Computed values

At the RPBE-D3//r2SCAN+rVV10 level, H2O2 adsorbed on α-quartz SiO2(0001) with 9.7 geminal silanols per nm² (coverage 0.70 per nm², intact) (remark: the same calculation in r2SCAN+rVV10 missed its lab check) shows an adsorption energy (negative if bound) of -0.41 eV.
At the LC-ωPBE-D3(BJ)/SMD//B3LYP-D4 level, Si–O bond cleavage in Si(OH)2F-OSiH3 (SiO2 cluster model) by HF2⁻ and NH4⁺ in aqueous solution (3 further explicit waters, etchant at 1 mol/L, its parts already together, associative path) (remark: this method missed its lab check) shows a Gibbs energy barrier at 25 °C (largest rise from the reactants or any minimum reached first) of 47.4 kJ/mol and a log10 of the Eyring rate per bond in s⁻¹ (25 °C, 1 mol/L of preassociated etchant) of 4.5.
According to HSE06-D3(BJ)//r2SCAN+rVV10, the reaction Ga(C2H5)3(g) → Ga(C2H5)2* + C2H5* (dissociative adsorption; the two halves go to facing atoms of two dimer rows) at whichever two nearby dimer atoms give the lowest path (bare Si and bare Si) on clean Si(001)-2x1 (2.36 nm² cell) (remark: not checked against measurements; a state with two lone dangling bonds may have a lower, spin-polarized form) has a reaction energy (from the separated reactants to the product) of -2.99 eV.
According to DFT (r2SCAN), a W dopant on an In site neighboring the O self-interstitial in ZnGaInO4 (space group P2/m) (Ga and Zn ordered in rows, charge +3, on the In site with 6 O at 2.17 to 2.23 Å and the O site with 1 Ga at 1.94 Å and 3 In at 2.21 to 2.23 Å) (remark: such values missed their lab check) has an initial-state O 1s binding-energy shift from the perfect crystal (one atom 1.0 Å from the defect's centre) of 2.85 eV, an initial-state O 1s binding-energy shift from the perfect crystal (one atom 2.0 Å from the defect's centre, the lower in value of 2 sorts there) of 1.21 eV, an initial-state O 1s binding-energy shift from the perfect crystal (one atom 2.0 Å from the defect's centre, the higher in value of 2 sorts there) of 2.04 eV, an initial-state O 1s binding-energy shift from the perfect crystal (one atom 2.1 Å from the defect's centre, the 3rd highest in value of 3 sorts there) of 1.25 eV, an initial-state O 1s binding-energy shift from the perfect crystal (one atom 2.1 Å from the defect's centre, the 2nd highest in value of 3 sorts there) of 2.02 eV and an initial-state O 1s binding-energy shift from the perfect crystal (one atom 2.1 Å from the defect's centre, the highest in value of 3 sorts there) of 2.76 eV.
At the rev-vdW-DF2//r2SCAN+rVV10 level, MoO2Cl2 adsorbed on a full inhibitor layer of butanoic acid (bound by nPrCOOH → C4H7O* + O* + ½ H2; 3.9 per nm²) on bare Mo(110) surface (1.54 nm² cell) (remark: not checked against measurements; it binds more strongly between the inhibitors; the inhibitors move aside, over an unknown barrier) shows a molecular adsorption energy (negative if bound) of -0.89 eV.
At the rev-vdW-DF2 level, COOH* → CO2* + H* on Ru(10-11) (remark: this method missed its lab check) shows an activation barrier from the adsorbed reactant of 0.82 eV.
According to scalar-relativistic r2SCAN, a pair of neutral Lu and Ir atoms in vacuum (lowest electronic state found, the interaction energy over the bare nuclei's repulsion) (remark: not checked against measurements; lacks spin-orbit coupling, which matters here) has a screening function (1.8 Å apart) of -3.96e-05 and a screening function (2 Å apart) of -0.000118.
According to r2SCAN+rVV10, tetragonal (P42/nmc) Hf0.5Zr0.5O2:Sr with Sr at a cation-site fraction of 3.12% and compensating V_O at an O-site fraction of 1.56% (clamped to the polar phase's (111) plane at +3% biaxial strain, in its own lowest orientation, one quasi-random Zr16Hf15SrO63 cell) (remark: the tetragonal cell is distorted, and is tetragonal only on average) has a density of 7.881 g/cm³ and an effective polar phonon frequency of 272 cm-1.